First-principles data

CHGNet 0.3.0 (machine-learned potential) run on ordered SnSe0.75S0.25 (space group Cm) finished: energy of mixing from SnS and SnSe in the I4/m structure = -2.026 meV/atom